Compound & Symmetry & System & Functional & Remark & Result \\
\hline
CH3CH2I adsorbed on Mo(110) precovered with 2.7 CH2CHCH2 per nm² & - & 1.12 nm² cell & rev-vdW-DF2 & - & q$_{Bader}$(ads) -0.25 e; adsorption-induced work function change -0.26 eV; upper end of the adsorbate's harmonic vibrational spectrum 3069 cm-1 \\
4-atom ruthenium nucleus on the surface of monolayer WSe$_2$ & - & lowest form found, unreacted with the surface & DFT-PBEsol & the same calculation in r2SCAN+rVV10 missed its lab check & E$_b$ = [n E$_{adatom}$/slab − E$_{cluster}$/slab − (n − 1) E$_{slab}$]/n 1.44 eV; detachment energy of one atom to an isolated adatom 2.70 eV; excess energy per atom relative to the bulk metal 3.26 eV; cluster binding energy per atom with respect to atoms in vacuum (> 0 if bound) 4.51 eV \\
amorphous In-Ga-Zn oxide (In:Ga:Zn = 1:4:1) & - & O atom (neighbours Ga at 1.87 Å (which has 4 O), Zn at 2.01 Å (4 O), Ga at 2.26 Å (5 O), In at 2.36 Å (5 O); H at 2.28 Å; 2.28 Å from the defect) at interstitial H (charge 0; as H on metal; nearest metals Zn at 1.7 Å, Zn at 1.8 Å, Ga at 2.9 Å, Ga at 3.0 Å and In at 3.1 Å) & LAK on r²SCAN geometries & a learned potential made the glass; the structure isn't a minimum in HSE06; this form is never the stable one in HSE06 & N$_s$↑ − N$_s$↓ in the atom's PAW sphere 0.006 electrons; atomic p spin population (PAW sphere) 0.141 electrons \\
SiH$_2$N(CH$_3$)$_2$(ads) → N(CH$_3$)$_2$(ads) + SiH$_2$(ads) on IrSi(011) with Si termination, axes b < a < c & - & - & harmonic transition-state theory on r²SCAN+rVV10//rev-vdW-DF2 & the same calculation in rev-vdW-DF2 missed its lab check on barriers & log₁₀ of the forward rate constant k$_f$ (s⁻¹) at 200 °C 7.0; log₁₀ of the forward rate constant k$_f$ (s⁻¹) at 300 °C 8.2; log₁₀ of the forward rate constant k$_f$ (s⁻¹) at 400 °C 9.0; log10 of the reverse rate constant in s⁻¹ at 300 °C, per site at unit coverages 10.0 \\
Ru(0001) (clean surface) & - & reaction OctSH → C8H17S* + H* (by S-H scission; OctSH = 1-octanethiol), 1.57 nm² cell, gas at 10 Pa & transition-state theory on rev-vdW-DF2//r²SCAN+rVV10 & this method missed its lab check on sticking probabilities; an upper limit; no saddle was found & log10 of the probability of reaction per gas-surface collision at 250 °C 0.0 \\
1T-HfS2 & P-3m1 & interstitial Cu, with the pure elements as reservoirs & rev-vdW-DF2 with HSE06 band edges & a lower state may be missing; not checked against measurements & defect formation enthalpy with the Fermi energy at midgap -0.24 eV; lowest-formation-energy charge state at midgap 1 e \\
gaseous Ni(EtCp) & - & name: (ethylcyclopentadienyl)nickel & CCSD(T)//ωB97X-D3(BJ) & not checked against measurements; a ground state's spin is unsure & EA_adiab 0.70 eV; vertical photodetachment energy of the anion 0.99 eV \\
α-quartz silicon(IV) oxide & P3$_2$21, trigonal & nitrogen–nitrogen complex (N$_\text{O}$–N$_\text{O}$), charge -1, spin 1/2, about C1 symmetry, nucleus: Si with 3 O at 1.63 Å and 1 N at 1.67 Å, 1.67 Å from the atom with the most spin & DFT-HSE06 & HSE06, which gave the structure, may spread the hole too far; the isotropic part lacks core polarization & ²⁹Si HFC A$_{xx}$ (principal value of smallest magnitude) 24.3 MHz; ²⁹Si hyperfine parameter A$_2$ (principal values ordered by magnitude) 28.3 MHz; largest-magnitude principal value of the ²⁹Si hyperfine tensor 30.0 MHz \\
polycrystalline C11b WSi2 interconnect line with a 1 nm nonconducting liner & - & trench twice as deep as wide, 295 K, diffuse walls, grain length three times the conductor's width & LAK + a Boltzmann-Landauer line model & not checked against measurements; some of the line model's inputs missed their lab checks; the grain boundaries' resistance may depend on the cell; the grain boundaries' resistance may not be converged; another form of a grain boundary would change it & line resistance (12 nm trench width) 4880 Ω/μm \\
tetragonal barium metatitanate & - & aluminum at an interstitial site & DFT-r2SCAN & the perfect host is probably unstable at 0 K & Q$_{Bader}$(Al), q = +3 2.54 e \\
non-crystalline In–Ga–Zn oxide with [In]:[Ga]:[Zn] = 3:1:1 & - & In atom (bonded to 5 O; 3.89 Å from the defect) at interstitial H (charge +1; as a hydroxyl; nearest metals In at 2.6 Å, In at 2.7 Å, Zn at 2.9 Å, In at 2.9 Å and In at 3.1 Å) & HSE06 on r²SCAN geometries & such values missed their lab check, which had only other elements; a learned potential made the glass & ¹¹⁵In NQCC (C_Q) -213 MHz \\
bare Al(111) slab & - & C atom (bonded to 2 O and C, and to Al of the surface) of intact adsorbed acetic acid, coverage 0.91 per nm² & RPBE ΔSCF on r²SCAN+rVV10 geometries & not checked against measurements & work-function-corrected C 1s BE shift (adsorbate-free surface Φ added) relative to C bonded to 2 O and C in gas-phase AcOH -4.55 eV \\